| crystal | case | method | remark | C_Q (e²qQ/h) of ⁶⁷Zn [MHz] |
|---|---|---|---|---|
| amorphous InGaZnO₄ quenched at 270 K/ps | Zn atom (bonded to 4 O; 3.95 Å from the defect) at an O vacancy holding one H (charge -1; as H on metal; the missing O was bonded to 2 In and 1 Ga; nearest metals Zn at 1.7 Å, In at 2.0 Å, In at 2.5 Å, Zn at 3.0 Å and Ga at 3.5 Å) | LAK on r2SCAN geometries | such values missed their lab check; a learned potential made the glass; it may ionize in a larger cell; metals trap two of the electrons, and in HSE06 such forms are almost never as stable as charge +1 | 28.2 |